compound & space group & system & method & average distance between the defect N atom and 2 neighboring Sn atoms [angstrom] \\
\hline
rutile SnO$_{2}$ & P4$_{2}$/mnm & vacancy–N complex (V$_{\mathrm{O}}$–N$_{\mathrm{O}}$), defect charge +1, Cs symmetry, near-C2v geometry & PBEsol at r2SCAN's lattice & 1.978 \\
tetragonal SnO & - & vacancy–N complex (V$_{\mathrm{O}}$–N$_{\mathrm{O}}$), C1-symmetric defect with net charge +1 & PBEsol at r2SCAN's lattice & 2.151 \\